Calculations on the Mn_Ga defect in ordered Ga0.125Al0.875N in Cm, No. 8 (an ordered alloy) with r2SCAN meta-GGA yield a m_loc(Mn), q = 0, PAW-sphere projection of 3.57 Bohr magnetons and a m_loc(Mn), q = -1, PAW-sphere projection of 4.26 Bohr magnetons.
Calculations on the Mn_i defect in ordered Hf0.5Zr0.5O2 in P-1, No. 2 (an ordered alloy) with r2SCAN meta-GGA (remark: a lower state may be missing) yield a m_loc(Mn), q = +4, PAW-sphere projection of 2.67 Bohr magnetons, a m_loc(Mn), q = +3, PAW-sphere projection of 3.52 Bohr magnetons, a m_loc(Mn), q = +2, PAW-sphere projection of 2.83 Bohr magnetons, a m_loc(Mn), q = 0, PAW-sphere projection of 2.90 Bohr magnetons, a m_loc(Mn), q = -1, PAW-sphere projection of 2.59 Bohr magnetons and a m_loc(Mn), q = -2, PAW-sphere projection of 1.75 Bohr magnetons.